DFT results

| Formula | Symmetry | System | Method | γ_surf [J/m²] |
|---|---|---|---|---|
| orthorhombic Cu2Se3 | Fdd2 | (130) surface plane, Cu-terminated, with Se beneath | r2SCAN meta-GGA | 0.30 |